First-principles data

RbFeO6Cl (P312, no. 149) / AM05 / volume: 13.8 Å³/atom
Na6O2S (P-31m) / r²SCAN (remark: doubtful) / hole mass (harmonic mean over directions): 5.421 m_e
disilver trioxide (Fdd2, no. 43), (100) plane strained biaxially by -2% / r2SCAN+rVV10 / calculated smallest direct gap: 1.029 eV
CdPb4S2Se3 (Imm2, no. 44) / HSE12s+SOC / calculated band gap: 0.89 eV